Computed values

Calculations on a surface Ti atom (bonded to 5 O, and to F of the adsorbate; 0.9 Å below the adsorbate-free surface's top heavy atom) beside intact adsorbed octafluorocyclobutane on clean anatase TiO2(101) surface (adsorption density 0.86 nm⁻²) with r2SCAN ΔSCF on r2SCAN+rVV10 geometries (remark: its lab check passed, but had no case like this; its calibration, in a metal, may not carry over; less sure for a transition metal in a compound) yield a BE(Ti 2p3/2) relative to E_vac of the surface prior to adsorption (single-line experimental calibration) of 463.32 eV.
Calculations on an Ir dopant on a Ga site (Ir_Ga) in gallium antimonide-I with HSE06 (remark: an unsure finite-size correction) yield a ZPL for capture of a valence-band hole (initial charge state -1) of 0.57 eV, a dFC (hole capture, initial charge state -1) of 0.13 eV, a mean phonon energy of the q → q + 1 hole-capture transition with q = -1 of 18 meV, a S (Huang–Rhys, lower bound) for h⁺ capture at q = -1 of 7.1, a classical barrier for nonradiative hole capture in charge state -1 of 0.38 eV and a luminescence band maximum for radiative capture of a hole by the defect with charge -1 of 0.44 eV.
Calculations on F on O's site next to a vacancy of Hf in HfSiO4 (space group I41/amd) (charge -3, atom: O with 1 Si at 1.58 Å and 1 Hf at 2.05 Å, 2.2 Å from the defect) with r2SCAN ΔSCF (remark: such values missed their lab check) yield a ΔBE(O 1s) vs. defect-free bulk of -2.19 eV, an O 1s BE shift due to initial-state effects, relative to the perfect lattice of -2.22 eV and a final-state term of the O 1s CLS (referenced to the defect-free bulk) of 0.03 eV.
With rev-vdW-DF2//r2SCAN+rVV10, we obtain for the ligand transfer F* + SiCl4 → Cl* + SiFCl3, which hands Cl to a top Al atom (originally bonded to 5 F) on α-AlF3(11-20) surface (A = 1.39 nm² per surface cell) (remark: not checked against measurements) a most strongly bound state energy found, relative to the isolated reactants of -0.95 eV and a reaction energy from the most strongly bound state found to the separated products of 0.75 eV.
Calculations on gaseous NbS2 (name: niobium disulfide) with binary-encounter-Bethe (BEB) theory on G0W0 levels//ωB97X-D3(BJ) (remark: not checked against measurements) yield a maximum total EI cross section of 14.7 Å² and an energy of the electron-impact ionisation cross-section maximum of 56 eV.
With r2SCAN + Kubo-Greenwood on PBEsol geometries, we obtain for randomly placed Rh atoms on Al sites in Al (space group Fm-3m) (12.0 per 100 lattice sites, atoms at rest, averaged over directions) a residual resistivity ρ0 of 48.0 μΩ-cm and a residual resistivity per unit defect concentration of 4.0 μΩ cm per % of sites.
Calculations on a Sc dopant on a Zn site (Sc_Zn) in zinc telluride (ZnTe) (space group F-43m, #216) (spin magnetic moments of 0 and 1 μB in charge states +1 and 0, respectively) with r2SCAN (remark: such energies were too low in their lab check) yield a vertical photoluminescence energy for electron capture at charge +1 of 0.15 eV, a vertical optical ionization energy, electron to the conduction band, initial charge state 0 of 0.43 eV, a vertical transition energy for radiative hole capture, initial charge state 0 of 1.37 eV and a vertical photoionization energy for hole emission from charge state +1 of 1.65 eV.
Calculations on the breaking of the Si-Ge bond in a cluster model of SiGe, Si(OH)3-Ge(SiH3)3, on reaction with HF2⁻ in the aqueous phase (3 extra explicit H2O, [etchant] = 1 M, associative pathway) with ωB97M-V/C-PCM//B3LYP-D4 (remark: this method missed its lab check; in ωB97M-V/SMD it lies below a neighboring minimum, so is no barrier from that side) yield a Gibbs free energy change ΔG on going from the separated reactants to the second TS (Si–Ge scission) at 25 °C of 25.9 kJ mol⁻¹.
Calculations on an ordered alloy with tantalum at a site fraction x = 1/16 on the tungsten sublattice of tungsten (W) (space group Im-3m, #229) (neutral W15Ta supercell, space group Pm-3m, uniaxial tension along [100], transverse stresses relaxed) with r2SCAN yield a ΔV/V0 at 1% tensile strain of 0.5 %, a ΔV/V0 at 2.5% tensile strain of 1.2 %, a ΔV/V0 at 5% tensile strain of 2.2 %, a ΔV/V0 at 7.5% tensile strain of 3.3 %, a ΔV/V0 at 10% tensile strain of 4.1 % and a ΔV/V0 at 12.5% tensile strain of 4.8 %.
With r2SCAN+rVV10, we obtain for the reaction O-H* + AlMe2Cl → O-AlMe2* + HCl (first ligand exchange) on hydroxylated α-Al2O3(0001), with 15.3 bridging OH per nm² (1.37 nm² cell) a product bond length r(Al–O) for the newly formed bond of 1.80 Å.
Calculations on Sr on Hf's site in HfO2 (space group Pca21) (net spin 0 μB at charge 0 and 1 μB at charge -1) with HSE06 (remark: a lower electronic state was found; one charge is never the lowest (negative U); such barriers missed their lab check, and real ones can be far lower) yield a height of the crossing point above the initial-state minimum in the configuration coordinate diagram, hole capture at q = -1 of 0.28 eV.
Calculations on a free-standing (-111) film of 6 cation layers cut from monoclinic (P21/c) HfO2 (with 2 H2O taken up on each face, doped with 1 Al for Hf and 1 interstitial H per 44 Å² cell, dopants in the second cation layer) with PBEsol on r2SCAN+rVV10 geometries (remark: the same calculation in r2SCAN+rVV10 missed its lab check) yield a segregation energy relative to the film center (negative = favorable) of -0.119 eV per Al.